Calculated properties

Formula  Symmetry  Case  Theory  Remark  Result
intermetallic Ru₁₁Rh₃  P3m1  point defect Au_{Ru} (site 5 of 11), 3.03% Au  r2SCAN  -  density of states within about 0.4 eV of the Fermi level 0.928 states/eV per atom
titanium tantalum carbide (Ti₅Ta₃C₄)  Cm  point defect N_{C} (next to 2 Ta and 4 Ti), 1 in 8  PBEsol  -  density of states within about 0.4 eV of the Fermi level 0.661 states/eV per atom
Zr8In4Al3Ga  I4/mmm  -  PBEsol  -  density of states within about 0.4 eV of the Fermi level 0.638 states/eV per atom; energy of mixing from Zr2InAl and Zr2InGa in the P4/mmm structure 1.831 meV/atom
intermetallic Nb₅Au  Cmmm  -  PBEsol  -  density of states within about 0.4 eV of the Fermi level 0.917 states/eV per atom
Sc10Ag8TlCd  I4/mmm  -  r2SCAN  -  density of states within about 0.4 eV of the Fermi level 0.835 states/eV per atom; energy of mixing from Sc5Ag4Cd and Sc5Ag4Tl in the P4/mmm structure -3.863 meV/atom
Hf3ZnGa3  C2/m  -  PBEsol  -  density of states within about 0.4 eV of the Fermi level 0.494 states/eV per atom
Ti₃ZnCN  P3̄m1  -  GAM  -  density of states within about 0.4 eV of the Fermi level 0.505 states/eV per atom
intermetallic In₆GaBi  P4/mmm  neutral point defect Gaᵢ, 32-atom cell  MS0  -  density of states within about 0.4 eV of the Fermi level 0.434 states/eV per atom
ordered PtSe₁.₆Te₀.₄  P3m1  point defect As_{Se} (site 5 of 8), 1 in 24  MS-PBEl  -  density of states within about 0.4 eV of the Fermi level 0.274 states/eV per atom
yttrium platinum selenide (Y₇Pt₂Se₂)  Imm2  -  HSE06  -  density of states within about 0.4 eV of the Fermi level 0.585 states/eV per atom
WPO5  C2/c  As substituting for O (site 2 of 3), 1 in 20  PBEsol  -  density of states within about 0.4 eV of the Fermi level 0.371 states/eV per atom
gold gallium tin antimonide (Au₇GaSn₂Sb₂)  I4/mmm  neutral point defect Sn_{Au} (6-fold site), 24-atom cell  PBEsol  -  density of states within about 0.4 eV of the Fermi level 0.437 states/eV per atom
ZrPdTe4  P-3m1  neutral Te interstitial, 24-atom cell  r²SCAN+rVV10  -  density of states within about 0.4 eV of the Fermi level 0.451 states/eV per atom
intermetallic Pt₆AuIn  P4/mmm  -  r2SCAN  -  density of states within about 0.4 eV of the Fermi level 0.814 states/eV per atom
hexagonal Ni₃Sn  -  point defect Fe_{Sn}, 1 in 6  r2SCAN  -  density of states within about 0.4 eV of the Fermi level 0.824 states/eV per atom; spin polarisation near the Fermi level -28.15 %; net spin moment of the cell 6.255 μB; largest spin moment on one atom 3.393 μB
Fe3O4  Cmcm  Mo substituting for Fe (site 1 of 2), 1 in 18  PBEsol  not the ground state; doubtful: the cells may be in different spin or electronic states, so their differences needn't come from the stated change  density of states within about 0.4 eV of the Fermi level 0.739 states/eV per atom; spin polarisation near the Fermi level -62.67 %; net spin moment of the cell 59 μB; largest spin moment on one atom 3.627 μB
intermetallic BaSrPtZn  R3m  point defect K_{Sr}, 1 in 7  AM05  -  density of states within about 0.4 eV of the Fermi level 0.572 states/eV per atom
A15 V3Sn  Pm-3n  Ag substituting for V, 1 in 24  r2SCAN  -  density of states within about 0.4 eV of the Fermi level 1.023 states/eV per atom
intermetallic Rh₃Co  P6₃/mmc  neutral point defect V_{Co}, 24-atom cell  r2SCAN  -  density of states within about 0.4 eV of the Fermi level 1.060 states/eV per atom; spin polarisation near the Fermi level -15.21 %; net spin moment of the cell 21.01 μB; largest spin moment on one atom 2.269 μB
cadmium tin selenide (Cd₄SnSe₅)  C2/m  neutral point defect Sn_{Se} (site 1 of 3), 30-atom cell  LDA  -  density of states within about 0.4 eV of the Fermi level 0.193 states/eV per atom
TiAl3-type Pd3In  I4/mmm  Ir substituting for In, 1 in 8  MVS  -  density of states within about 0.4 eV of the Fermi level 0.622 states/eV per atom
YSc₃C₂S₂  P3m1  -  PBEsol  -  density of states within about 0.4 eV of the Fermi level 0.119 states/eV per atom
intermetallic Co₄NiCu₂  R3m  point defect Ir_{Co} (next to 6 Co, 3 Cu and 3 Ni), 25% Ir  PBEsol  -  density of states within about 0.4 eV of the Fermi level 1.062 states/eV per atom; spin polarisation near the Fermi level -47.79 %; net spin moment of the cell 5.759 μB; largest spin moment on one atom 1.738 μB
copper tin antimonide (CuSn₂Sb₃)  Cc  point defect Bi_{Sn} (site 2 of 2), 1 in 12  HSE06  -  density of states within about 0.4 eV of the Fermi level 0.117 states/eV per atom